hybrid DFT (HSE06) predicts that N on O's site next to a vacancy of Mg in MgO (Fm-3m) (charge +1, spin 1, about Cs symmetry) has a net spin on all the Mg atoms of 0.07 electrons, a net spin on all the N atoms of 1.40 electrons and a net spin on all the O atoms of 0.53 electrons.
RPBE on r2SCAN geometries predicts that Pt on Ti's site in amorphous TiB2 (mean over sites) (remark: not checked against measurements; a learned potential made the glass) has a substitution energy (against bulk Pt and bulk Ti) of 1.50 eV.
r2SCAN+rVV10 predicts that the etch step CCl4(g) → CCl3 (on 2 Ga) + Cl (on 1 Ga), where the CCl3 is held only through its Cl, with no bond from its C to the surface (CCl4 breaking its C-Cl bond) on clean GaN(10-10) (0.99 nm² cell) (remark: a structure isn't fully relaxed; charges from the smooth valence density) has a Bader charge of the reacting Ga atom at the transition state of 1.61 e, a Bader charge of the reacting N atom at the transition state of -1.50 e, a Bader charge of the reacting C atom at the transition state of 0.40 e and a Bader charge of the reacting Cl atom at the transition state of -0.55 e.
rev-vdW-DF2//r2SCAN+rVV10 predicts that the reaction HBr(g) → Br(surface) + 1/2 H2(g) on Br-covered Nb(110) at a coverage of 6.5 Br atoms/nm², starting from the clean surface (0.92 nm² cell) (remark: r2SCAN+rVV10 missed its lab check) has a mean reaction energy (from zero up to this coverage) of -2.62 eV.
HISS + transition-state theory with r2SCAN prefactors gives an O vacancy in amorphous In-Ga oxide (In:Ga = 2:1) (180-atom sample no. 4) (remark: a learned potential made the glass; not checked against measurements; the highest saddle's energy is only estimated) a log10 of the defect's diffusivity in cm²/s (charge +2, at 100 °C) of -21.7, a log10 of the defect's diffusivity in cm²/s (charge +2, at 200 °C) of -17.7, a log10 of the defect's diffusivity in cm²/s (charge +2, at 300 °C) of -15.0 and a log10 of the defect's diffusivity in cm²/s (charge +2, at 400 °C) of -13.1.
r2SCAN molecular dynamics predicts that the B primary knock-on atom (PKA) in BN (F-43m) (bonded to 4 N, 184-atom cell at 0 K, kicked along [-1 0.15 0.55], 46° from pointing at a bonded neighbour, on a line that passes 0.7 Å from the N atom 2.9 Å ahead, one trajectory after a recoil of 97.2 eV) has a distance of the struck atom from its site (at 258.46 fs) of 2.53 Å.
optB86b-vdW on r2SCAN geometries gives silver impurity atoms dissolved in IrO2 (P42/mnm) (rich limits set by the pure elements or spontaneous vacancies, ignoring other compounds) (remark: the same calculation in r2SCAN missed its lab check; this route is in doubt) an equilibrium activation energy of diffusion by Ir vacancies, from its most stable site (Ir-rich) of 7.38 eV and an equilibrium activation energy of diffusion by Ir vacancies, from its most stable site (O-rich) of 4.55 eV.
r2SCAN on HSE06 geometries gives Y on Al's site next to Zr on Al's site in wurtzite AlN (P63mc) (charge -1, spin 1, about Cs symmetry, nucleus: Al with 4 N at 1.83 to 1.90 Å, 3.2 Å from the atom with the most spin, mean of 2 alike) (remark: sensitive to the k-mesh; the sign means little, as η is near 1) a quadrupole coupling eQVzz/h of ²⁷Al of -3.04 MHz.
r2SCAN+rVV10 predicts that a Cl atom (in Cl2Ti; bonded to Ti, and to 2 Zn of the surface) of the adsorbed product of the step TiCl3* → TiCl2* + Cl* (earlier: TiCl4 dissociates at its bond to Cl) on bare wurtzite ZnO(10-10) (coverage 0.75 per nm²) (remark: the product may have lower forms) has a bond length Cl-Ti of 2.87 Å, a shortest bond length Cl-Zn (to the surface) of 2.29 Å, a longest bond length Cl-Zn (to the surface) of 2.48 Å and a height above the adsorbate-free surface's top heavy atom of 2.0 Å.
DFT (r2SCAN) gives Co_Cu at the Al-terminated θ-CuAl2(001)/O-terminated α-quartz SiO2(0001) coincidence interface (one solute atom per 1.08 nm², matched at 3:5 surface cells, rotated by 15°, SiO2 strained by 3.5% and -0.4%) (remark: this method missed its lab check; an idealized interface, with no sites tried inside the SiO2; the partner has distorted; the conductor would break within itself first; the fracture surfaces are metastable; the bare oxygen-rich face may have a lower form) a Rice-Wang change in the work of separation per solute atom (negative if embrittling) (solute on the CuAl2 fracture surface) of 0.26 eV and a change in the work of separation per area (solute on the CuAl2 fracture surface) of 0.04 J/m².
rev-vdW-DF2 gives the reaction Al(iPr-amd)Cl* → AlCl* + iPr-amd* on Al/Cu-terminated η2-CuAl(001) (axes b < c < a) (iPr-amd: N,N'-diisopropylacetamidinate) (remark: DFT didn't follow the whole path) a Al-N distance in the transition state (breaking bond) of 2.04 Å, a magnitude of the transition state's imaginary frequency (rigid slab) of 71 cm-1, a net Bader charge on the adsorbate in the transition state of -0.19 e and a zero-point correction to the forward barrier of 0.01 eV.
B3LYP-D4/C-PCM gives transition state 2 along the aqueous HF pathway cleaving Ge-O in GeF3-OSi(OH)3, a cluster representing a silicate of Ge (3 further explicit waters, etchant at 1 mol/L, associative path; at this point: Ge-F forms and H transfer) a Ge-O distance (bond to the leaving group) of 1.762 Å, a magnitude of the imaginary frequency of 62 cm-1, a Ge-F distance (forming bond) of 3.007 Å and an angle between the forming bond and the bond to the leaving group of 77 degrees.
binary-encounter-Bethe (BEB) theory on Hartree-Fock orbitals with an ωB97M-V threshold gives gaseous InCl3 (name: indium trichloride) (remark: not checked against measurements) an electron-impact ionization rate coefficient (Maxwellian electrons, kT = 2 eV) of 1.7e-16 m³/s.
rev-vdW-DF2 predicts that Zr-substituted Cu(110) (one host atom replaced in the top layer) has a height of Zr above the clean surface's top atoms of 0.35 Å, a displacement of Zr from the lattice site of 0.35 Å, a distance from Zr to the nearest Cu of 2.63 Å, a Bader charge of Zr of 1.23 e and a largest displacement of a host atom of 0.07 Å.
ωB97M-V/SMD//B3LYP-D4 predicts that aqueous Si-Cl bond breaking on post-halogen-etch Si (Si(SiH3)3-Cl cluster) with HF as the attacking species (no further explicit waters, etchant at 1 mol/L, direct path with no adduct) (remark: this method missed its lab check) has a Gibbs energy of the reactant complex relative to the separated reactants (25 °C) of 22.9 kJ/mol, a Gibbs energy of the transition state relative to the separated reactants (Si-F forms, Si-Cl breaks and H transfer, 25 °C) of 152.4 kJ/mol and a Gibbs energy of the product complex relative to the separated reactants (25 °C) of 10.6 kJ/mol.
rev-vdW-DF2//r2SCAN+rVV10 gives the etch step Br2(g) → Br (on 1 O) + Br (on 1 W) (Br2 breaking its Br-Br bond) on bare monoclinic WO3(001) (1.08 nm² cell) (remark: not checked against measurements) an adsorption energy before reaction (negative if bound) of -0.47 eV and a reaction energy (from the separated reactants to the product) of 0.78 eV.
r2SCAN+rVV10 gives the reaction Ti-O + NH3 → Ti-NH2 + H-O of one molecule with one Ti-O bond in amorphous-phase TiSi2O6 (at one 1.82 Å bond picked for a low transition state, with the attacked Ti bonded to 6 O, and the leaving O to 1 Si and 1 Ti at an angle of 140° to the bond) (remark: barely checked against measurements; a learned potential made the glass; other bonds change too; probably about 0.2 eV too low, to judge by coupled cluster on molecules; the search is unsure in glasses with a metal; includes the molecule's move from another atom, where it may react more easily; the attacked bond doesn't fully break) an activation barrier (from the molecule's lowest state beside the bond) of 1.15 eV.
rev-vdW-DF2//r2SCAN+rVV10 gives the etch step (*N)2(*NH)SiF + HCl(g) + NH3(g) → (*N)2SiClF···*NH2 + NH3(g) (HCl adding across the Si-N back bond (to *NH), with NH3 as the proton's relay) on β-Si3N4(0001) with NH2 and NH coverages of 6.0 and 6.0 nm⁻² (1.50 nm² cell) (remark: r2SCAN+rVV10 missed its lab check on barriers; a higher saddle may lie on the way; a proton is already shared or passed in the adsorbed state; the saddle covers only a later part of the step) an activation barrier (from the adsorbed state) of 2.77 eV.
ωB97X-D3(BJ) gives the product complex for the gas-phase protonolysis reaction RhF5I + HI → RhF4I2 + HF (doublet) (remark: spin-contaminated) a Rh-F distance (bond that the reaction breaks) of 3.40 Å, a Rh-F Mayer bond order (bond that the reaction breaks) of 0.00, a H-I distance (bond that the reaction breaks) of 4.61 Å, a H-I Mayer bond order (bond that the reaction breaks) of 0.00, a Rh-I distance (bond that the reaction forms) of 2.61 Å and a Rh-I Mayer bond order (bond that the reaction forms) of 0.65.
r2SCAN+rVV10 gives a single Sn adatom at a close-packed step on vicinal Mo(110) (remark: this method missed its lab check on barriers; the slab's magnetism may be an artefact) a hopping barrier on the upper terrace of 0.464 eV, a hopping barrier along the step's foot of 0.413 eV, a barrier for descending the step by a hop, from its upper edge of 0.865 eV, a Ehrlich-Schwoebel barrier by a hop (descent saddle less terrace saddle) of 0.655 eV, a barrier for descending the step by exchange, from its upper edge of 1.043 eV and a Ehrlich-Schwoebel barrier by exchange (descent saddle less terrace saddle) of 0.833 eV.
r2SCAN on HSE06 geometries predicts that Be_C-H_i in cubic diamond (C) (charge 0, spin 1/2, about Cs symmetry, nucleus: H with 1 C at 1.10 Å and 1 Be at 1.25 Å, part of the defect, 1.65 Å from the atom with the most spin) (remark: probably depends on the cell's size) has an isotropic ¹H hyperfine coupling a of -16.2 MHz, an axial ¹H hyperfine coupling b (A∥ = a + 2b) of 11.8 MHz and a net spin on the atom (in its Voronoi cell) of 0.022 electrons.
LAK predicts that H substituting for O in a Mo(110)/monoclinic HfO2(010)/Mo(110) stack (9.7 Å from the electrode's outer plane at interface 1, in the monoclinic HfO2, at a site bonded to 3 Hf, 9.4×10¹³ per cm²) (remark: one site in one model; not checked against measurements) has a formation energy at the electrode's Fermi level (against H2 molecules and O2 molecules) of 5.39 eV.
DFT-LDA gives Ca5Zr4O13 in the Ruddlesden-Popper structure (stress-free) (remark: not checked against measurements) an energy relative to 4 perovskite CaZrO3 + 1 rock-salt CaO of 277.1 meV per formula unit.
DFT (r2SCAN) predicts that Fe_i in ordered In0.5Al0.5P (P-4m2) has a Bader charge of the Fe atom (defect charge +3) of 0.86 e, a Bader charge of the Fe atom (defect charge +2) of 0.72 e, a Bader charge of the Fe atom (defect charge +1) of 0.53 e and a Bader charge of the Fe atom (defect charge 0) of 0.11 e.